According to RPBE, the (0 0 1) facet of Cr$_{5}$V$_{4}$ [I4/mmm] has an E$_{ads}$(C) from RPBE of -0.29 eV, an E$_{ads}$(O) from RPBE of -2.23 eV and a difference in energy of adsorption (C minus O) at the GGA-RPBE level of 1.94 eV.
According to RPBE, the (11-20) facet of Co$_{5}$Mn$_{6}$Ge [P3m1] (slab: large) has an E$_{ads}$(C) from RPBE of 1.16 eV, an E$_{ads}$(O) from RPBE of -1.07 eV and a difference in energy of adsorption (C minus O) at the GGA-RPBE level of 2.23 eV.